Calculated properties

PbSr$_{4}$Te$_{5}$ (I4/m); GLLB-SC (remark: doubtful); harmonic average of the effective mass of holes over crystal directions 0.416 mₑ
Al$_{2}$As$_{4}$Ga$_{3}$Sb (Imm2); SOGGA11; harmonic average of the effective mass of holes over crystal directions 0.153 mₑ
Be$_{2}$CdHgTe$_{4}$ (I$\bar{4}$); PBEsol; harmonic average of the effective mass of holes over crystal directions 0.296 mₑ; Hill-averaged shear modulus G$_{H}$ 24.20 GPa; Young's modulus E in the Hill approximation 62.54 GPa; elastic stiffness constant C$_{11}$ 74.18 GPa; elastic stiffness constant C$_{12}$ 40.50 GPa
O$_{9}$Sc$_{4}$Sr$_{3}$ (R3); r2SCAN+D3(BJ) (remark: doubtful); harmonic average of the effective mass of holes over crystal directions 3.286 mₑ
Br$_{2}$IIn (P6$_{3}$/mmc); r²SCAN; harmonic average of the effective mass of holes over crystal directions 1.262 mₑ
LuInAl2O6 (P-3m1); r²SCAN; harmonic average of the effective mass of holes over crystal directions 1.824 mₑ
Ba$_{2}$Ca$_{2}$ClSbTe$_{2}$ (I4/mmm); AM05; harmonic average of the effective mass of holes over crystal directions 0.340 mₑ
Al$_{6}$O$_{12}$W (R$\bar{3}$); PBEsol+SOC (remark: doubtful); harmonic average of the effective mass of holes over crystal directions 0.987 mₑ